First-principles data

| compound | symmetry | case | method | remark | result |
|---|---|---|---|---|---|
| Ta3Nb8 | C2/m | neutral Nb vacancy (next to 4 Nb and 4 Ta), 33-atom cell | r2SCAN | - | average outward breathing displacement of the defect's nearest neighbours -0.103 angstrom; largest displacement magnitude among host-lattice atoms 0.150 angstrom |
| α-Y2Si2O7 | P-1 | neutral O vacancy (site 10 of 14), 44-atom cell | HSE06 | - | average outward breathing displacement of the defect's nearest neighbours -0.165 angstrom; largest displacement magnitude among host-lattice atoms 0.165 angstrom |
| TiTa5C3 | R3 | neutral vacant Ta site (Va_Ta) (site 2 of 3), 36-atom simulation cell | r2SCAN | - | average outward breathing displacement of the defect's nearest neighbours 0.071 angstrom; largest displacement magnitude among host-lattice atoms 0.085 angstrom |
| NaLiBe2P2 | P-3m1 | neutral vacant Na site (Va_Na), 54-atom simulation cell | r2SCAN | - | average outward breathing displacement of the defect's nearest neighbours -0.003 angstrom; largest displacement magnitude among host-lattice atoms 0.071 angstrom |
| defect chalcopyrite CdAl2S4 | I-4 | neutral vacant Cd site (Va_Cd), 35-atom simulation cell | PBEsol | - | average outward breathing displacement of the defect's nearest neighbours -0.224 angstrom; largest displacement magnitude among host-lattice atoms 0.259 angstrom |
| HfZrTiPd4As4 | P1 | neutral vacant Pd site (Va_Pd) (site 4 of 4), 33-atom simulation cell | r2SCAN | - | average outward breathing displacement of the defect's nearest neighbours -0.032 angstrom; largest displacement magnitude among host-lattice atoms 0.132 angstrom |
| SrAu11Cu | P-1 | neutral Au vacancy (next to 9 Au and 1 Cu), 26-atom cell | r2SCAN | - | average outward breathing displacement of the defect's nearest neighbours -0.068 angstrom; largest displacement magnitude among host-lattice atoms 0.564 angstrom |
| HfAuAl | P31m | neutral antisite Al on the Hf sublattice (Al_Hf), 27-atom simulation cell | r2SCAN | - | average outward breathing displacement of the defect's nearest neighbours -0.017 angstrom; largest displacement magnitude among host-lattice atoms 0.096 angstrom |
| Sr2RhCoSi2 | P-4m2 | neutral vacant Co site (Va_Co), 24-atom simulation cell | r2SCAN | - | average outward breathing displacement of the defect's nearest neighbours -0.068 angstrom; largest displacement magnitude among host-lattice atoms 0.137 angstrom |
| Nb8Mn | I4/mmm | neutral vacant Nb site (Va_Nb) (14-fold site), 27-atom simulation cell | r2SCAN | - | average outward breathing displacement of the defect's nearest neighbours -0.032 angstrom; largest displacement magnitude among host-lattice atoms 0.168 angstrom |
| MgH6Cu3O6Cl2 | P-3m1 | neutral Mg-on-Cu antisite, 36-atom cell | r2SCAN | - | average outward breathing displacement of the defect's nearest neighbours 0.056 angstrom; largest displacement magnitude among host-lattice atoms 0.180 angstrom |
| SrYO | P-1 | neutral Sr vacancy (12-fold site), 36-atom cell | r2SCAN | - | average outward breathing displacement of the defect's nearest neighbours -0.063 angstrom; largest displacement magnitude among host-lattice atoms 0.569 angstrom |
| Nb13Au3 | Amm2 | neutral antisite Au on the Nb sublattice (Au_Nb) (site 2 of 7), 32-atom simulation cell | r2SCAN | - | average outward breathing displacement of the defect's nearest neighbours 0.012 angstrom; largest displacement magnitude among host-lattice atoms 0.100 angstrom |
| Y2TiPd9 | P4/mmm | neutral vacant Y site (Va_Y), 24-atom simulation cell | r2SCAN | - | average outward breathing displacement of the defect's nearest neighbours -0.052 angstrom; largest displacement magnitude among host-lattice atoms 0.171 angstrom |
| RbScIn2Cl6 | R3 | neutral antisite Sc on the In sublattice (Sc_In) (site 2 of 2), 40-atom simulation cell | PBEsol | - | average outward breathing displacement of the defect's nearest neighbours -0.524 angstrom; largest displacement magnitude among host-lattice atoms 1.413 angstrom |
| NbW2SnS8 | P3m1 | neutral vacant W site (Va_W) (site 2 of 2), 36-atom simulation cell | r2SCAN+rVV10 | - | average outward breathing displacement of the defect's nearest neighbours 0.089 angstrom; largest displacement magnitude among host-lattice atoms 0.326 angstrom |
| CeRu2P2 | I4/mmm | neutral vacant Ru site (Va_Ru), 25-atom simulation cell | PBEsol | - | average outward breathing displacement of the defect's nearest neighbours -0.116 angstrom; largest displacement magnitude among host-lattice atoms 0.117 angstrom |
| La3Pd2Ag | R-3c | neutral Ag-on-Pd antisite, 24-atom cell | r2SCAN | - | average outward breathing displacement of the defect's nearest neighbours 0.089 angstrom; largest displacement magnitude among host-lattice atoms 0.124 angstrom |
| Sn7SiGe8 | P1 | neutral Ge vacancy (site 6 of 8), 32-atom cell | r2SCAN | - | average outward breathing displacement of the defect's nearest neighbours -0.304 angstrom; largest displacement magnitude among host-lattice atoms 0.675 angstrom |
| MgIrRhAl | F-43m | neutral Mg vacancy, 32-atom cell | r2SCAN | - | average outward breathing displacement of the defect's nearest neighbours -0.067 angstrom; largest displacement magnitude among host-lattice atoms 0.067 angstrom |
| TaNiGa | F-43m | neutral vacant Ni site (Va_Ni), 24-atom simulation cell | r2SCAN | - | average outward breathing displacement of the defect's nearest neighbours -0.073 angstrom; largest displacement magnitude among host-lattice atoms 0.160 angstrom |
| Sr8PtBi5 | I-4 | neutral Bi-on-Sr antisite (3-fold site), 28-atom cell | r2SCAN | - | average outward breathing displacement of the defect's nearest neighbours -0.115 angstrom; largest displacement magnitude among host-lattice atoms 0.503 angstrom |
| Co7P4 | P-6m2 | neutral Co vacancy (12-fold site), 33-atom cell | PBEsol | - | average outward breathing displacement of the defect's nearest neighbours 0.035 angstrom; largest displacement magnitude among host-lattice atoms 0.267 angstrom |
| Pb6SSe2Te3 | P3m1 | neutral vacant Pb site (Va_Pb) (site 4 of 6), 36-atom simulation cell | r2SCAN | - | average outward breathing displacement of the defect's nearest neighbours -0.005 angstrom; largest displacement magnitude among host-lattice atoms 0.138 angstrom |
| La2Rh4Ga3Al | P-4m2 | neutral Rh vacancy (site 3 of 3), 30-atom cell | r2SCAN | - | average outward breathing displacement of the defect's nearest neighbours -0.011 angstrom; largest displacement magnitude among host-lattice atoms 0.074 angstrom |
| Mn6GeSi | P4/mmm | neutral Mn vacancy (next to 4 Ge and 8 Mn), 32-atom cell | r2SCAN | - | average outward breathing displacement of the defect's nearest neighbours -0.021 angstrom; largest displacement magnitude among host-lattice atoms 0.054 angstrom |
| La8P4S3 | C2/m | neutral vacant La site (Va_La) (next to 3 P and 3 S), 30-atom simulation cell | r2SCAN | - | average outward breathing displacement of the defect's nearest neighbours 0.067 angstrom; largest displacement magnitude among host-lattice atoms 0.075 angstrom |
| CdPd3O4 | Pm-3n | neutral vacant Pd site (Va_Pd), 32-atom simulation cell | r2SCAN | - | average outward breathing displacement of the defect's nearest neighbours 0.092 angstrom; largest displacement magnitude among host-lattice atoms 0.211 angstrom |
| Ge8S3Se4Te | Pm | neutral vacant S site (Va_S) (site 2 of 3), 32-atom simulation cell | r2SCAN+rVV10 | - | average outward breathing displacement of the defect's nearest neighbours -0.106 angstrom; largest displacement magnitude among host-lattice atoms 0.922 angstrom |
| FeCoNiGa | I-4m2 | neutral antisite Ni on the Ga sublattice (Ni_Ga), 32-atom simulation cell | PBEsol | - | average outward breathing displacement of the defect's nearest neighbours -0.033 angstrom; largest displacement magnitude among host-lattice atoms 0.075 angstrom |
| CrPt2Al | P4/mmm | neutral Al vacancy, 32-atom cell | r2SCAN | - | average outward breathing displacement of the defect's nearest neighbours -0.012 angstrom; largest displacement magnitude among host-lattice atoms 0.117 angstrom |
| Sc2H2ClBr3 | P3m1 | neutral vacant Sc site (Va_Sc) (site 1 of 2), 32-atom simulation cell | HSE06+D3 | doubtful: the result may have an error that comes from the set-up or the analysis | average outward breathing displacement of the defect's nearest neighbours -0.540 angstrom |